[LAK on r²SCAN geometries] low-density amorphous InGaZnO4 (4.75 g/cm³), Ga atom (bonded to 5 O; 3.21 Å from the defect) at an O vacancy (charge +2; the missing O was bonded to 2 In and 1 Zn; nearest metals In at 2.2 Å, Zn at 2.3 Å, In at 2.4 Å, Ga at 3.2 Å and In at 3.5 Å) (remark: such values missed their lab check; a learned potential made the glass; includes a lasting rearrangement of the glass): ⁷¹Ga QCC (C_Q) = 10.9 MHz